* gas-phase ion-pair formation e⁻ + AlCl2(OSiMe3) → AlCl2⁻ + OSiMe3⁺ (rearranged) + e⁻: r2SCAN-D4//ωB97X-D3(BJ) (remark: not checked against measurements) 0 K thermochemical threshold energy 9.49 eV
* gas-phase reaction Mo(MeCp)(CO)2(NO) + Si(OH)4 → Mo(OSi(OH)3)(CO)2(NO) + MeCpH, second reactant: a molecular model of a silanol, in a model with no Si-H; surface modeled: silica; MeCpH: 1-methylcyclopentadiene: PBE0-D3(BJ)//ωB97X-D3(BJ) (remark: not checked against measurements; the new group bends back onto the metal, which a surface may not allow) ΔHr(T = 298 K) 111.0 kJ/mol
* low-density amorphous structure of InGaZnO4 at 5.53 grams per cubic centimetre, O atom (neighbours Ga at 1.90 Å (which has 4 O), Zn at 1.96 Å (5 O), In at 2.07 Å (4 O); 2.66 Å from the defect) at an O vacancy (charge 0; the missing O was bonded to 4 In; nearest metals In at 2.0 Å, In at 2.1 Å, In at 2.5 Å, In at 2.5 Å and Ga at 3.5 Å): LAK ΔSCF on r2SCAN geometries (remark: not checked against measurements; a learned potential made the glass) core-electron binding energy shift ΔCEBE of O 1s from the O mean in the defect-free film 0.26 eV
* wurtzite Al0.67Sc0.33N with Ca on 2.08% of the cation sites and O on 2.08% of the anion sites, stress-free, one quasi-random Al31Sc16CaN47O cell, single domain: DFT (PBEsol) (remark: not checked against measurements) piezoelectric tensor component e33 2.87 C m⁻², piezoelectric tensor component e31 -0.78 C m⁻², piezoelectric tensor component e15 -0.26 C m⁻², thin-film piezoelectric stress constant e31,f (clamped) -2.97 C m⁻²
* bare Ru(0001), reaction MoO2Cl2 → MoOCl2* + O* at a full inhibitor layer of trimethoxy(propyl)silane (bound by Si(nPr)(OMe)3 → SiC6H15O3* + ½ H2; 1.9 per nm²), 1.57 nm² cell: r2SCAN+rVV10 (remark: the inhibitors move aside, over an unknown barrier) Mo–O distance of the forming or breaking bond in the activated complex 2.15 angstrom, Mo–Ru distance of the forming or breaking bond in the activated complex 2.43 angstrom, O–Ru distance of the forming or breaking bond in the activated complex 2.05 angstrom
* Cl* on clean Ni(111), coverage of 1.20 × 10¹⁴ cm⁻²: r2SCAN+rVV10 (remark: this method missed its lab check) adsorbate binding energy Eb (more negative = stronger binding) -3.91 eV, adsorption energy relative to ½ Cl2 -2.60 eV
* TiCl4 adsorbed on Ge(100)-(2×1), with one H on each dimer atom, coverage 0.78 per nm², intact: r2SCAN+rVV10 shortest adsorbate-surface Ti(ads)···H(surf) contact (non-bonded) 2.87 angstrom, largest Ti-Cl bond length change, adsorbed minus free molecule 0.015 angstrom
* bare Si(001) slab with the (2×1) reconstruction, band of the Si-H stretch of SiH bonded to two Cl and Ge (one mode per cell) at the reacting site after the step SiH2Cl2(g) → SiHCl2* + H* (at neighbouring atoms of two dimers in one row (bare Ge and bare Ge)), 2.4 nm² per periodic cell: DFT (PBEsol) (remark: not checked against measurements; the product may have lower forms; rough, from few k-points) in-plane infrared intensity Ix + Iy per cell 73 km/mol
* gaseous Si(NSi2H6), name: (disilylamido)silicon: binary-encounter-Bethe (BEB) theory on Hartree-Fock orbitals with an ωB97M-V threshold (remark: not checked against measurements) 50 eV total electron ionisation (EI) cross-section 13.5 Å², 70 eV total electron ionisation (EI) cross-section 13.6 Å², 100 eV total electron ionisation (EI) cross-section 12.7 Å², 200 eV total electron ionisation (EI) cross-section 9.45 Å², 500 eV total electron ionisation (EI) cross-section 5.27 Å², 1000 eV total electron ionisation (EI) cross-section 3.13 Å²
* amorphous 2:2:1 indium-gallium-zinc oxide, O atom (bonded to 1 In, 2 Ga and 1 Zn; to 1 In and 2 Zn without the defect; 2.57 Å from the defect) at interstitial H (charge -1; as H on metal; nearest metals Zn at 1.6 Å, In at 2.0 Å, In at 3.3 Å, Ga at 3.4 Å and In at 3.6 Å): DFT (r2SCAN) (remark: not checked against measurements; a learned potential made the glass; usually not the lowest form at this charge; includes a lasting rearrangement of the glass; without the cell's charged background, about 0.2 eV higher per unit of positive charge; with the core hole its sign may differ) initial-state O 1s core-level shift (CLS) from the mean O binding energy in the defect-free film -0.40 eV, initial-state O 1s core-level binding energy shift relative to the same atom in the defect-free structure -0.05 eV
* HfO2:(La,Nb) in the polar Pca2₁ phase, on 6.25% and 6.25% of cation sites respectively, ε_biax = 0%, (001) film, one Hf28La2Nb2O64 SQS, monodomain, axes: 1 long, 3 along P (P = 0 in fluorite): r2SCAN+rVV10 e33 (clamped-ion) 0.63 C m⁻², internal-strain term of e33 -2.23 C m⁻², unrelaxed-ion elastic constant C33 442 GPa
* wurtzite cadmium sulphide in #186, C_S defect: r2SCAN+rVV10 with HSE06 band edges ZPL for capture of a valence-band hole (initial charge state -1) 1.15 eV, structural relaxation energy after a defect of charge -1 captures a hole 0.41 eV, average phonon energy for hole capture in charge state -1 22 meV, lower bound on the Huang–Rhys factor S for hole capture in charge state -1 19.1, classical hole capture barrier (q = -1) 0.33 eV, full width at half maximum of the emission band at room temperature for hole capture at charge -1 0.35 eV
* rock salt GaN with Mg on 8.33% of the cation sites and Si on 8.33% of the cation sites, stress-free, one quasi-random Ga40Mg4Si4N48 cell: DFT (PBEsol) (remark: the same calculation in r2SCAN+rVV10 missed its lab check) energy relative to the wurtzite-type (B4) structure 717.4 meV per formula unit
* In-Zn-O in the amorphous phase (In:Zn at. ratio 1:3), O atom (of those within 4 Å) whose 1s level changes most at an O vacancy (charge +2): HSE06 ΔSCF on r2SCAN geometries (remark: not checked against measurements; a learned potential made the glass; some sites include a lasting rearrangement of the glass) 1σ spread of the O 1s core-level binding-energy shift over 16 sites 0.41 eV
* amorphous In-Ga-Zn oxide (In:Ga:Zn = 2:3:1), O atom (bonded to 1 Ga and 2 Zn at 1.84 to 1.97 Å), defect-free, quenched sample 1: HSE06 on r2SCAN geometries (remark: such values missed their lab check; a learned potential made the glass) ¹⁷O quadrupolar coupling constant C_Q 4.87 MHz
* Ge-doped tetragonal Hf0.5Zr0.5O2 (P42/nmc) with 6.25% of the cation sites substituted, coherent with the (001) plane of the polar phase at -2% biaxial strain, in its own most stable orientation, one SQS supercell (Hf15Zr15Ge2O64): r2SCAN+rVV10 mass per unit volume 8.336 g/cc, effective infrared-active mode frequency 228 cm⁻¹